Rb2Si2O5 (space group C2/c) was studied in r2SCAN, where its formation energy equals -2.71 eV per atom. Experiment gives Rb2Si2O5 (phase not stated) a formation enthalpy of -587.5 kcal/mol (298 K).
Within revTPSS, TaRu3C (space group Pm-3m) is found to have a formation energy of -0.09 eV per atom.
Within r2SCAN, CoTi2NbS6 (space group R-3) is found to have a formation energy of -1.30 eV per atom.
monoclinic GaTe (space group C2/m) was studied in HSE06+D3, where its formation energy equals -0.40 eV per atom. Experimentally, GaTe (C2/m) has a formation enthalpy of -78.8 kJ/mol (298 K, calorimetry).
sulvanite-type Cu3TaSe4 (space group P-43m) was studied in HSE06, where its formation energy equals -0.67 eV per atom.
Rb2Li2Mg3H3F7 (space group I4mm) was studied in r2SCAN+rVV10, where its formation energy equals -2.57 eV per atom.
Within r2SCAN+U, Na2PbNiO4 (space group P2/c) is found to have a formation energy of -1.47 eV per atom.
Within r2SCAN, YZrSi2O3N3 (space group Cc) is found to have a formation energy of -2.48 eV per atom.